Q: What does r²SCAN with semicore states give for an O atom (bonded to 5 In at 2.16 to 2.60 Å) in amorphous In-Ga oxide (In:Ga = 2:1) (defect-free, quenched sample 3) (remark: such values missed their lab check; a learned potential made the glass)?
A: The electric quadrupole coupling constant C_Q of the O-17 nucleus is 1.93 MHz.